Simulation summary

## bare AlAs(110) surface, reaction Te (adatom) + As (top layer) → Te (top layer) + As (adatom) (an adatom's exchange into the top layer), 1.36 nm² surface cell
ωB97M-V//r2SCAN+rVV10 results
remark: not checked against measurements
energy barrier: 0.70 eV
reverse barrier: 0.50 eV

## amorphous SiO2 with 4.1×10¹⁴ F atoms/cm², etch step (*O)2SiF2 + CF3(g) → (*O)SiF2• + *OCF3 (CF3• breaking the Si-O back bond, from the O side; once the site has reacted with 1 HF), initial bond lengths at one Si site: Si–F 1.56 and 1.57 Å, Si–O 1.60 and 1.60 Å, cell area 1.45 nm²
r2SCAN+rVV10 results
remark: this method missed its lab check on barriers; one patch of a glass that a learned potential made; one site of one small amorphous model; semilocal DFT tends to lower or remove radicals' barriers; the surface is metastable, as it has a lower form
intrinsic activation energy (relative to the adsorbed reactant): 3.55 eV
reverse barrier: 2.23 eV
highest overall barrier between any state and a later state on the energy profile: 3.55 eV

## OH-covered wurtzite ZnO(0001) with 5.6 bridging OH groups per nm², reaction O-InMe(dmp)* + H2O → O-In(OH)(dmp)* + CH4 (co-reactant's ligand exchange; following O-H* + InMe2(dmp) → O-InMe(dmp)* + CH4; the grafted In is bonded to one O and one OH of the surface; dmp = 3-dimethylaminopropyl), 1.08 nm² surface cell
rev-vdW-DF2//r2SCAN+rVV10 results
remark: r2SCAN+rVV10 missed its lab check on barriers; a higher saddle may lie on the way; other bonds change too; the polar slab has an unscreened field; the reference surface relaxed to a lower form
activation barrier from the adsorbed state: 1.40 eV
energy of the transition state above the separated reactants: 0.44 eV
activation energy of the reverse reaction starting from the adsorbed products: 1.01 eV
overall barrier height, largest energy difference between any state and a later, higher one, counting desorption: 1.40 eV

## otherwise clean 2×1 surface of fully strained Si0.5Ge0.5(001) on Si, in-plane strain −2.0%, reaction BCl* → B* + Cl* (decomposition of an adsorbed fragment; the group's Cl moves to a surface Si atom that is two bonds from its site) bridging the two atoms of one dimer (Si and Si), 2.36 nm² surface cell
RPBE//r2SCAN+rVV10 results
remark: r2SCAN+rVV10 missed its lab check on barriers; may be too high, as neighbouring dimers tilt alike at a saddle; one random arrangement of the alloy
energy barrier: 1.09 eV
reverse barrier: 0.61 eV

## F-Ge(100) surface (2×1, 1 F on each dimer atom), etch step (*Ge)2(*GeF)GeF + HCl(g) → (*Ge)2GeClF + *GeHF (HCl breaking the Ge-Ge dimer bond), 1.28 nm² surface cell
HSE06-D3(BJ)//r2SCAN+rVV10 with a ωB97M-V cluster correction results
remark: r2SCAN+rVV10 missed its lab check on barriers
energy barrier from the adsorbed reactants to the transition state: 1.26 eV
ΔETS vs. isolated reactants: 0.96 eV
reverse barrier: 2.02 eV
overall barrier height (largest energy of any state relative to any preceding state): 1.26 eV

## GeSe2 in non-crystalline form, reaction Se-Se + HBr → Se-Br + H-Se of one molecule with one Se-Se bond, averaged over 3 representative bonds
PBE0-D3(BJ) on r2SCAN+rVV10 geometries results
remark: barely checked against measurements; a learned potential made the glass; probably about 0.2 eV too low, to judge by coupled cluster on molecules; many such bonds gave no path; at some sites the attacked bond doesn't fully break
activation energy relative to the molecule's lowest-energy state next to the bond: 1.63 eV

## H/InN(0001), reaction AlCl3(g) + H* → AlCl2* + HCl(g) (exchange with a surface group; the molecule's Cl atom bonds to the surface group's H atom, and the rest of the molecule stays on the surface) at a surface In atom, 75% H coverage of the top-layer atoms, lateral cell area 1.30 nm²
RPBE//r2SCAN+rVV10 results
remark: not checked against measurements
activation barrier from the adsorbed state: 1.64 eV
energy of the transition state above the separated reactants: 0.91 eV
activation energy of the reverse reaction starting from the adsorbed products: 0.58 eV

## hydroxylated α-Al2O3(0001) surface bearing 15.3 bridging OH per nm², reaction O-H* + Zr(OMe)4 → O-Zr(OMe)3* + MeOH (first ligand exchange), 1.37 nm² supercell
RPBE//r2SCAN+rVV10 results
remark: r2SCAN+rVV10 missed its lab check on barriers
Ea (from the adsorbed state): 0.34 eV
ΔETS (vs. separated reactants): 0.62 eV
Ea,rev (from adsorbed products): 0.62 eV
largest energy rise from any state to any later state along the reaction coordinate, including product desorption: 0.62 eV